1. TiZr3S4Se4 (P3m1, trigonal): r2SCAN+D3(BJ) formation energy -1.46 eV per atom